Calculated properties

black dioptase (CuSiO3) [R-3]
functional: r2SCAN+U
magnetic moment: 0.00 Bohr magnetons per atom

ThCo2Ge2 [I4/mmm]
functional: r2SCAN meta-GGA
magnetic moment: 0.35 Bohr magnetons per atom

defect chalcopyrite mercury gallium telluride
functional: r2SCANh
magnetic moment: 0.00 Bohr magnetons per atom

CsCl-type titanium(IV) carbide
functional: r2SCAN meta-GGA
remark: the magnetic order is undecided
magnetic moment: 0.32 Bohr magnetons per atom

TiGe2 (titanium digermanide) [Cmcm, #63]
functional: r2SCAN meta-GGA
magnetic moment: 0.00 Bohr magnetons per atom

AgBi4Te7 [P-3m1]
functional: HSE06+D3
magnetic moment: 0.00 Bohr magnetons per atom

Sr2Ge (distrontium germanide) [Fm-3m, #225]
functional: HSE06 hybrid DFT
magnetic moment: 0.00 Bohr magnetons per atom

Cu2AlS3 [Cc]
functional: HSE06 hybrid DFT
magnetic moment: 0.17 Bohr magnetons per atom

LiSmTe2 [R-3m, #166]
functional: r2SCAN+rVV10
remark: 4f moments left out
magnetic moment: 0.00 Bohr magnetons per atom

MnPtZn2 [Pmmn, #59]
functional: r2SCAN meta-GGA
magnetic moment: 0.00 Bohr magnetons per atom

Ba2YCu3O7 (yttrium barium cuprate) [Pmmm, #47]
functional: r2SCAN meta-GGA
magnetic moment: 0.00 Bohr magnetons per atom

Hf2SeS5 [Pm, #6]
functional: r2SCAN+rVV10
magnetic moment: 0.00 Bohr magnetons per atom

La2Ag3Zn [Cm]
functional: r2SCAN meta-GGA
magnetic moment: 0.00 Bohr magnetons per atom

TlTaTeO6 [P312, #149]
functional: HSE06 hybrid DFT
magnetic moment: 0.00 Bohr magnetons per atom

Ba3Mg4Sn4 [Immm]
functional: r2SCAN meta-GGA
magnetic moment: 0.00 Bohr magnetons per atom

UNi4Al [F-43m, #216]
functional: DFT-LDA
magnetic moment: 0.00 Bohr magnetons per atom

SrSc2O4 (strontium scandate) [Pnma, #62]
functional: r2SCAN meta-GGA
magnetic moment: 0.00 Bohr magnetons per atom

K2Dy(CO3)(PO4) [P21/m, #11]
functional: r2SCAN meta-GGA
remark: 4f moments left out
magnetic moment: 0.00 Bohr magnetons per atom

LiIrF6 [R-3, #148]
functional: r2SCAN meta-GGA
magnetic moment: 0.00 Bohr magnetons per atom

TiAl4C4 [P-3m1]
functional: r2SCAN meta-GGA
magnetic moment: 0.00 Bohr magnetons per atom

Ho2Pt8B [Amm2, #38]
functional: r2SCAN meta-GGA
remark: 4f moments left out
magnetic moment: 0.00 Bohr magnetons per atom

ZrTa2C3 [Immm, #71]
functional: r2SCAN meta-GGA
magnetic moment: 0.00 Bohr magnetons per atom

Ca2CuO3 (dicalcium cuprate) [Immm, #71]
functional: r2SCAN+U
magnetic moment: 0.00 Bohr magnetons per atom

Ba3Ir2O9 [R-3c, #167]
functional: r2SCAN meta-GGA
magnetic moment: 0.00 Bohr magnetons per atom